When niobium-site tantalum in AlCo4Nb (F-43m) (1 out of 4) is calculated with WC, the mean density of states in a window of roughly ±0.4 eV centred on EF is 1.253 states/eV per atom, the spin polarization near the Fermi level is -3.66 %, the total spin moment ms of the cell is 1.082 μB and the maximum site-projected spin moment is 0.080 μB.
When a neutral tellurium antisite on the sulfur site (site 1 of 7) in W2Nb2S7Te (P3m1) (36-site supercell) is calculated with HSE12s, the mean density of states in a window of roughly ±0.4 eV centred on EF is 0.389 states/eV per atom.
When RbCuF3 (P4/mbm) is calculated with PBEsol (remark: doubtful: it relaxed to a cell whose proportions differ from the given one's by over 8%), the mean density of states in a window of roughly ±0.4 eV centred on EF is 0.298 states/eV per atom.
When a neutral cobalt antisite on the tantalum site in Al4Co2TaTi (Pmm2) (32-site supercell) is calculated with r²SCAN+rVV10, the mean density of states in a window of roughly ±0.4 eV centred on EF is 0.510 states/eV per atom.
When Sc substituting for Hf in Hf2V3Fe (R-3m) (1 in 8) is calculated with SOGGA, the mean density of states in a window of roughly ±0.4 eV centred on EF is 1.098 states/eV per atom.
When Y3SnTe2 (C2/m) is calculated with r²SCAN, the mean density of states in a window of roughly ±0.4 eV centred on EF is 0.329 states/eV per atom.
When Mn2ZrLiSe6 (P-3m1) is calculated with LDA, the mean density of states in a window of roughly ±0.4 eV centred on EF is 0.547 states/eV per atom, the spin polarization near the Fermi level is 8.35 % and the maximum site-projected spin moment is 3.324 μB.
We ran r²SCAN on a neutral native yttrium interstitial in CuY2Ca (P4/mmm) (32-site supercell) and found that its mean density of states in a window of roughly ±0.4 eV centred on EF is 1.074 states/eV per atom.
We ran v2-sregTM on manganese-site iridium (next to 8 Mn) in D03 trimanganese silicide (x_Ir = 8.33%) (remark: doubtful) and found that its mean density of states in a window of roughly ±0.4 eV centred on EF is 0.670 states/eV per atom, its spin polarization near the Fermi level is 65.28 %, its total spin moment ms of the cell is 2.012 μB and its maximum site-projected spin moment is 2.419 μB.
We ran r²SCAN+D3(BJ)-ATM on Pt5S2Se3Te5 (P3m1) and found that its mean density of states in a window of roughly ±0.4 eV centred on EF is 0.303 states/eV per atom.
When niobium-site tantalum (8-fold site) in Nb6Si5 (C2/c) (1 out of 24) is calculated with r²SCAN, the mean density of states in a window of roughly ±0.4 eV centred on EF is 0.494 states/eV per atom.
We ran PBEsol on zinc-site tin (site 1 of 5) in Zn15Cu (P-6m2) (1 out of 45) and found that its mean density of states in a window of roughly ±0.4 eV centred on EF is 0.217 states/eV per atom.
When Ir substituting for Pt (site 3 of 5) in Mn3Pt12Ga (P4/mmm) (8.33% Ir) is calculated with rMS-RPBEl, the mean density of states in a window of roughly ±0.4 eV centred on EF is 0.676 states/eV per atom, the spin polarization near the Fermi level is 25.46 %, the total spin moment ms of the cell is 12.41 μB and the maximum site-projected spin moment is 3.908 μB.
We ran HSE06 on TaNb2SiC4 (P3m1) and found that its mean density of states in a window of roughly ±0.4 eV centred on EF is 0.337 states/eV per atom.
When titanium-site platinum in B2 CoTi (Pm-3m) (1 out of 16) is calculated with MVS, the mean density of states in a window of roughly ±0.4 eV centred on EF is 0.663 states/eV per atom, the spin polarization near the Fermi level is 41.35 %, the total spin moment ms of the cell is 11.51 μB and the maximum site-projected spin moment is 1.395 μB.
When a neutral silicon vacancy (site 1 of 2) in TaSi3C4 (Amm2) (32-site supercell) is calculated with PBEsol, the mean density of states in a window of roughly ±0.4 eV centred on EF is 0.107 states/eV per atom.
We ran r²SCAN on Pd2PtLi (Cmmm) and found that its mean density of states in a window of roughly ±0.4 eV centred on EF is 0.712 states/eV per atom, its Hill shear modulus is 58.32 GPa, its Hill-averaged Young's modulus is 155.6 GPa, its ν (Hill average) is 0.334, its longitudinal acoustic velocity (polycrystalline average) is 4.395 km s⁻¹ and its transverse acoustic velocity vT in polycrystalline form is 2.194 km s⁻¹.
When aluminum-site magnesium in L12 titanium trialuminide (1 out of 24) is calculated with PBEsol, the mean density of states in a window of roughly ±0.4 eV centred on EF is 0.551 states/eV per atom.
We ran optB88-vdW on a neutral tellurium vacancy (site 4 of 5) in Pt5SSe4Te5 (P3m1) (45-site supercell) and found that its mean density of states in a window of roughly ±0.4 eV centred on EF is 0.367 states/eV per atom.
We ran r²SCAN+D3(BJ)-ATM+SOC on Mo4HfSc (F-43m) and found that its mean density of states in a window of roughly ±0.4 eV centred on EF is 0.780 states/eV per atom.
When HfFeCo4 (F-43m) is calculated with LDA, the mean density of states in a window of roughly ±0.4 eV centred on EF is 1.362 states/eV per atom, the spin polarization near the Fermi level is -57.53 % and the maximum site-projected spin moment is 2.675 μB.
We ran HSE06 on a neutral scandium antisite on the nickel site (site 2 of 2) in Zn10Ni2Sc (P-1) (26-site supercell) and found that its mean density of states in a window of roughly ±0.4 eV centred on EF is 0.315 states/eV per atom.
When a neutral aluminum antisite on the copper site (next to 3 Ag, 6 Al, 2 Cu and 3 Ni) in Al2Cu4AgNi (R3m) (32-site supercell) is calculated with r²SCAN, the mean density of states in a window of roughly ±0.4 eV centred on EF is 0.295 states/eV per atom.
We ran HSE06 on a neutral Sn vacancy (site 2 of 3) in Sr2InRh3Sn4 (P-4m2) (30-atom cell) and found that its mean density of states in a window of roughly ±0.4 eV centred on EF is 0.478 states/eV per atom.
We ran HSE06 on a neutral molybdenum vacancy (site 2 of 4) in Mo15Nb (Pm-3m) (32-site supercell) and found that its mean density of states in a window of roughly ±0.4 eV centred on EF is 0.471 states/eV per atom.
When Al9Ir2Ca (P6/mmm) is calculated with HISS, the mean density of states in a window of roughly ±0.4 eV centred on EF is 0.129 states/eV per atom.
When Cd substituting for Ag in RhAgTe4 (P2/m) (1 in 4) is calculated with LDA, the mean density of states in a window of roughly ±0.4 eV centred on EF is 0.414 states/eV per atom.
When Zn substituting for Mg in CaMgIn (P4/nmm) (1 in 16) is calculated with PBEsol, the mean density of states in a window of roughly ±0.4 eV centred on EF is 0.514 states/eV per atom.
When TaCaSrBaO6 (Cm) is calculated with r²SCAN, the mean density of states in a window of roughly ±0.4 eV centred on EF is 0.880 states/eV per atom.
When Ag substituting for Ir (site 2 of 2) in Mg2Ir3Zn3 (Amm2) (1 in 9) is calculated with vdW-DF2, the mean density of states in a window of roughly ±0.4 eV centred on EF is 0.365 states/eV per atom.
When Al5Ga3N7As (Cm) is calculated with HISS+SOC, the mean density of states in a window of roughly ±0.4 eV centred on EF is 0.006 states/eV per atom.
When InCrHf2 (P4/mmm) is calculated with PBEsol, the mean density of states in a window of roughly ±0.4 eV centred on EF is 0.746 states/eV per atom.